First-principles data

the reaction HCOOH* → HCO* + OH* on Ru(0001) precovered with 1.3 hfac per nm², 1.59 nm² cell, hfac: hexafluoroacetylacetonate by harmonic transition-state theory on rev-vdW-DF2 (remark: this method missed its lab check on clean surfaces' barriers) -> log10 of the backward rate constant in s⁻¹ (300 °C, per site at unit coverages) 5.4
Ga-Zn-O in the amorphous phase (Ga:Zn at. ratio 5:1), O atom (bonded to 2 Ga and 1 Zn; 2.85 Å from the defect) at an O vacancy (charge +2; the missing O was bonded to 3 Ga; nearest metals Ga at 1.9 Å, Ga at 2.6 Å, Ga at 2.8 Å, Ga at 3.0 Å and Ga at 3.0 Å) by LAK on r2SCAN geometries (remark: such values missed their lab check; a learned potential made the glass; includes a lasting rearrangement of the glass) -> quadrupole coupling C_Q of ¹⁷O 5.41 MHz
AlN in the flat-layer P6_3/mmc-type hexagonal structure (planarity imposed), with Ca on 16.7% and Ti on 16.7% of cation sites, epitaxial constraint: wurtzite-phase (0001), biaxial strain +2%, single quasirandom configuration, Al<sub>32</sub>Ca<sub>8</sub>Ti<sub>8</sub>N<sub>48</sub> by HSE06 on r2SCAN+rVV10 geometries (remark: not checked against measurements) -> energy relative to the wurtzite film 216.9 meV per formula unit
(10-14) surface of MnCl<sub>2</sub>, reaction Mn* + 2 Cl* + NMe3(g) → Mn vacancy + MnCl2(NMe3)(g) at a top Mn atom (originally bonded to 5 Cl), A = 1.58 nm² per surface cell by ωB97M-V//r2SCAN+rVV10 (remark: not checked against measurements) -> overall reaction energy per atom removed 1.84 eV